Calculated properties

InAl5AsSb5 (space group P3m1) (+1.5% biaxial strain in the (11-20) plane) was studied in DFT-PBEsol (remark: without LO-TO splitting), where its highest phonon wavenumber at q = 0 (without LO–TO splitting) equals 344 cm⁻¹. Within MS1, Ga5AlP4Sb2 (space group Pmm2) (biaxial ε∥ = +1.5%, (001) plane) is found to have a computed band-gap energy of 0.7 eV. Within DFT-PBEsol, LaZnAs (space group P3m1) (remark: doubtful) is found to have a phonon-limited basal-plane resistivity at room temperature of 41.57 μΩ-cm, a phonon resistivity ρph parallel to c at room temperature of 94.33 μΩ-cm, a λ of 0.159 and an electron MFP at room temperature of 19.22 nm. Within DFT-r2SCAN, LaSiAl3 (space group I4mm) is found to have an E_f of -0.4 eV per atom. In2Se (space group P-3m1) (biaxial ε∥ = -1%, (11-20) plane) was studied in MACE-MPA-0 (machine-learned potential) (remark: without LO-TO splitting), where its highest phonon wavenumber at q = 0 (without LO–TO splitting) equals 101 cm⁻¹. Al3NP2 (space group Imm2) (pressure: 20 GPa) was studied in B1WC, where its computed direct gap Eg,dir equals 0.641 eV. Within DFT-r2SCAN, La3YIn2Se3S3 (space group Cm) is found to have an E_f of -1.8 eV per atom. ScHfRuFe (space group F-43m) was studied in DFT-HSE06, where its density of states within about 0.2 eV of the Fermi energy equals 0.411 states/eV per atom, its mean Fermi velocity ⟨vF⟩ equals 6.821 10⁵ m/s, its G_Hill equals 97.95 GPa, its E_Hill equals 245.8 GPa, its elastic modulus C11 equals 332.8 GPa and its elastic modulus C12 equals 84.13 GPa.